2H-MoS2 (P63/mmc), 2H polytype, at the measured lattice | r2SCAN | phonon band maximum for the 120-site supercell without the non-analytical correction (NAC) 476 cm-1
4H-SiC (P63mc), 4H polytype | r2SCAN | phonon band maximum for the 160-site supercell without the non-analytical correction (NAC) 956 cm-1
zinc oxide | r2SCAN | phonon band maximum for the 140-site supercell without the non-analytical correction (NAC) 584 cm-1
monoclinic hafnia (P21/c) | r2SCAN | phonon band maximum for the 144-site supercell without the non-analytical correction (NAC) 820 cm-1